Calculated properties

At the PET-OMAD-S+D3(BJ) (machine-learned potential) level, Al2SeS (P-6m2) (-2.4% biaxial strain in the (0001) plane) shows a strain-induced change in total energy of 10.34 meV per atom and a direction-averaged in-plane stress σip (positive for tension) of -3.317 GPa. At the PBEsol level, cubic YCd3 (Fm-3m) (at 2 GPa) shows a DOS near EF (about ±0.2 eV) of 0.314 states/eV per atom and a mean carrier speed at the Fermi energy of 8.485 10⁵ m/s. At the MACE-MPA-0 (machine-learned potential) level, monoclinic YScSi2O7 (C2/m) shows an E_f of -3.4 eV atom⁻¹. At the PBE level, monoclinic Bi4O4SeTe (C2/m) (-1.5% uniaxial strain along [001]) shows a strain-induced change in total energy of 1.541 meV per atom and a σ (uniaxial, tension positive) of -1.586 GPa.